Calculated properties

Task: estimate the PBE0-D3(BJ)//ωB97X-D3(BJ) result for gaseous GaMe(NH2)2 (name: diamido(methyl)gallium).
Answer: vertical ionization energy 8.60 eV

Task: estimate the rev-vdW-DF2//r²SCAN+rVV10 result for the reaction O-H* + SiMe2(nBu)(NMe2) → O-SiMe2(nBu)* + HNMe2 (SiMe2(nBu)(NMe2) = butyl(dimethylamino)dimethylsilane) on methylated amorphous SiO2 (a model of SiOCH), with 2.8 Si-CH3 and 1.4 OH per nm² (1.45 nm² cell) (remark: not checked against measurements; one patch of a glass that a learned potential made; the slab may have a lower form).
Answer: reaction energy (from the separated reactants to the adsorbed products) -1.45 eV, reaction energy (from the separated reactants to the separated products) -1.19 eV and desorption energy of the gaseous product 0.26 eV

Task: estimate the transition-state theory on ωB97M-V//r²SCAN+rVV10 result for (1-ethyl-1,4-cyclohexadiene)(ethylbenzene)ruthenium adsorbed on OH-terminated amorphous Al<sub>2</sub>O<sub>3</sub> (7.2 OH nm⁻²) (1.11 nm² cell) (remark: not checked against measurements; one patch of a glass that a learned potential made; the slab has a lower form).
Answer: Arrhenius activation energy of molecular desorption (250 °C) 1.22 eV, log10 of the rate constant of molecular desorption in s⁻¹ (150 °C) 4.0, log10 of the rate constant of molecular desorption in s⁻¹ (250 °C) 6.8, log10 of the rate constant of molecular desorption in s⁻¹ (350 °C) 8.7 and log10 of the rate constant of molecular desorption in s⁻¹ (450 °C) 10.0

Q: What does BEEF-vdW on rescaled rev-vdW-DF2 geometries give for substitutional W at the Co site 1.9 Å below the Co/Si-terminated CoSi<sub>2</sub>(110) surface (remark: the same calculation in rev-vdW-DF2 missed its lab check on pure metals)?
A: The substitution energy (W taken from solid W, Co returned to ferromagnetic solid Co) is 2.47 eV.

Task: estimate the scalar-relativistic r²SCAN result for an isolated pair of neutral Al and Y atoms (lowest electronic state found, spin-unrestricted).
Answer: net number of unpaired spins (1.1 Å apart) 4, net number of unpaired spins (1.2 Å apart) 0.00, net number of unpaired spins (1.3 Å apart) 0.00, net number of unpaired spins (1.4 Å apart) 0.00, net number of unpaired spins (1.5 Å apart) 0.00 and net number of unpaired spins (1.6 Å apart) 0.00

Q: What does CCSD(T)//ωB97X-D3(BJ) give for the electron-induced dipolar dissociation of gaseous RuF₄ into F⁻ and RuF₃⁺ (remark: not checked against measurements; a ground state's spin is unsure)?
A: The thermochemical threshold energy at 0 K is 10.85 eV.

Task: estimate the r²SCAN + T-matrix and Boltzmann transport result for a vacancy on the O sublattice of indium gallium zinc oxide [R3m] (ordered model, (3 Ga + 1 Zn)-coordinated O site, charge +2, no free-carrier scattering, 1e20 defects/cm³, averaged over directions) (remark: this method missed its lab check on dopants that give free carriers; the defect's scattering is probably a little low; the change in the bonds probably reaches beyond the atoms calculated; the real, disordered material conducts heat much less well; probably a little high, from the phonon mesh; a lower structure may have been missed; this charge state may not be the stable one).
Answer: reduction of the lattice thermal conductivity at 300 K 20 % and added thermal resistivity at 300 K 10 m K/kW

Task: estimate the rev-vdW-DF2 result for CHNH* dissociation to HCN* + H* at the (111) surface of copper (remark: this method missed its lab check).
Answer: activation barrier from the adsorbed reactant 1.37 eV

Q: What does r²SCAN-D4//ωB97X-D3(BJ) give for the gas-phase reaction InF<sub>3</sub> + CH<sub>3</sub>OH → In(CH<sub>3</sub>O)F<sub>2</sub> + HF?
A: The reaction enthalpy at 298 K is 23.9 kJ/mol.

Q: What does LC-ωPBE-D3(BJ)/SMD//B3LYP-D4 give for the aqueous cleavage of the Si-Si bond of Si(OSiH3)(SiH3)(OH)-SiH3 (a cluster model of silicon with oxygen) by OH⁻ (3 further explicit waters, etchant at 1 mol/L, associative path) (remark: this method missed its lab check)?
A: The Gibbs energy barrier at 25 °C (largest rise from the reactants or any minimum reached first) is 53.9 kJ/mol and the log10 of the Eyring rate per bond in s⁻¹ (25 °C, 1 mol/L of etchant) is 3.4.

Task: estimate the harmonic transition-state theory on optB88-vdW//rev-vdW-DF2 result for the reaction Pt(MeCp)(CH2)(CH3)2* → Pt(MeCp)(CH3)2* + CH2* on Si-terminated PtSi(011) (axes b < a < c) (remark: the same calculation in rev-vdW-DF2 missed its lab check on barriers; the barrier may be far too high, as the path may not begin at the reactant's lowest pose).
Answer: log10 of the forward rate constant in s⁻¹ (200 °C) 0.8, log10 of the forward rate constant in s⁻¹ (300 °C) 3.0, log10 of the forward rate constant in s⁻¹ (400 °C) 4.7 and log10 of the backward rate constant in s⁻¹ (300 °C, per site at unit coverages) 1.3

Task: estimate the r²SCAN result for O_i in a-In-Ga-Zn-O (In:Ga:Zn = 3:2:1) (charge 0, as a peroxide ion, with O bonded to Ga at 1.97 Å, Ga at 2.02 Å, Zn at 2.15 Å, and O bonded to In at 2.18 Å, Zn at 2.24 Å) (remark: a learned potential made the glass).
Answer: O-O bond length 1.495 Å, highest harmonic wavenumber of the defect's atoms, with the host held 861 cm-1 and mean Bader charge of that O -0.72 e